First-principles data

the gas-phase dissociative ionization e⁻ + CoH(iPr-amd) → CoH + iPr-amd⁺ (rearranged) + 2 e⁻, iPr-amd: N,N'-diisopropylacetamidinato by ωB97M-V//ωB97X-D3(BJ) (remark: not checked against measurements) -> thermodynamic energy threshold E_thr at 0 K 9.04 eV
dissociative ionization of the gas-phase tetrahydrofuran adduct WOCl4·thf by electron impact into Cl⁺, neutral WOCl3·thf and 2 electrons, thf: tetrahydrofuran by B2GP-PLYP-D3(BJ)//ωB97X-D3(BJ) (remark: not checked against measurements) -> thermodynamic energy threshold E_thr at 0 K 15.61 eV